| crystal | system | functional | remark | harmonic wavenumber [cm-1] | harmonic wavenumber with D in place of H [cm-1] |
|---|---|---|---|---|---|
| clean 2×1-reconstructed Si(001) surface | band of the scissor of SiH2 bonded to two Ge (one mode per cell) at the reacting site after the step SiH2(g) → SiH2* (at the two atoms of one dimer (bare Ge and bare Ge)), in-plane cell area of 2.4 nm² | r2SCAN+rVV10 | the product may have lower forms | 882 | 643 |